First-principles data

formula & symmetry & case & theory & remark & result \\
\hline
TiMnCo$_{4}$Pb$_{2}$ & P4/nmm, tetragonal & - & AM05 & - & computed band gap E$_{g}$ 0.00 eV \\
Ti2Cu3Ru & Cmmm & - & PBEsol+DMFT & - & maximum dynamically screened moment of a d shell in the paramagnetic state 0.239 Bohr magnetons; largest instantaneous d-shell magnetic moment 1.641 Bohr magnetons; mass enhancement factor 1.183 \\
MnC18N5H16O4 & P-1 & +4.5% uniaxial strain along [001], other dimensions held & r2SCAN+rVV10 & - & magnetic moment 0.09 μ_B/atom \\
Zr$_{2}$InSe$_{4}$ & P2/m, monoclinic & - & MACE-MPA-0 (machine-learned potential) & - & B$_{0}$ 28 GPa \\
SmYCo & Immm & +1% biaxial strain in the (100) plane & SOGGA & doubtful & magnetic moment 1.99 μ_B/atom \\
TiSnSe$_{2}$Te$_{2}$ & P2/m, monoclinic & - & optB88-vdW & - & mean density of states in a window of roughly ±0.2 eV centred on E$_{F}$ 0.539 states/eV per atom \\
Ag$_{2}$CuNTe$_{4}$ & I$\bar{4}$, tetragonal & - & PET-MAD-S 1.6 (machine-learned potential) & doubtful: it relaxed to a cell whose proportions differ from the given one's by over 8% & ΔE$_{f}$ 0.28 eV atom⁻¹ \\
XA-type Fe$_{2}$CoSi & - & biaxially strained by +3% in the (001) plane & PBEsol+DMFT & - & maximum dynamically screened moment of a d shell in the paramagnetic state 2.393 Bohr magnetons; largest instantaneous d-shell magnetic moment 2.643 Bohr magnetons \\